DFT results

At the WC level, bromine-site sulfur (4-fold site) in RbCu2Br3 (space group Cmcm) (1 of 12 replaced) (remark: doubtful: it includes the strain energy of another functional's geometry) shows a substitutional energy of 0.4 eV.
At the HSE06 level, a (010)-oriented surface of ScSeS (space group P-1) (9.6 Å thin film) shows a calculated E_gap of 2.5 eV.